Computed values

Compound & System & Functional & Remark & Result \\
\hline
Co(CO)$_{4}$* → Co(CO)$_{3}$* + CO* on the Co/Si-terminated CoSi(100) surface with 20.5 preadsorbed Co atoms/nm² & 1.17 nm² cell & RPBE//rev-vdW-DF2 & an adsorbed state may be short-lived; it may split as it lands & activation barrier from the adsorbed reactant 0.02 eV \\
NaCl-type Al$_{0.75}$Sc$_{0.25}$N with silicon substituting for 2.08% of the cations and carbon for 2.08% of the anions & stress-free, one quasi-random Al35Sc12SiCN47 cell & r2SCAN+rVV10 & this method missed its lab check & energy relative to the wurtzite phase 183.3 meV per formula unit \\
SiH$_{3}$(NiPr$_{2}$) on a GaN(0001) slab with OH on three out of four top Ga atoms and H$_{2}$O on the others & coverage 0.95 per nm², intact & RPBE-D3//r2SCAN+rVV10 & not checked against measurements; the slab has an unscreened polarization field; the surface is metastable, as it has a lower form & adsorption energy (negative if bound) -0.50 eV \\
gallium zinc oxide (amorphous, 1 Ga per 5 Zn) & O atom (bonded to 4 Zn; 3.42 Å from the defect) at interstitial H (charge -1; as H on metal; nearest metals Zn at 1.7 Å, Zn at 1.8 Å, Zn at 2.8 Å, Zn at 3.3 Å and Zn at 3.4 Å) & r²SCAN & not checked against measurements; a learned potential made the glass; usually not the lowest form at this charge; without the cell's charged background, about 0.2 eV higher per unit of positive charge; with the core hole its sign may differ & initial-state O 1s binding-energy shift (relative to its element's mean in the defect-free film) -0.57 eV; initial-state O 1s binding-energy shift (relative to the same atom without the defect) -0.01 eV \\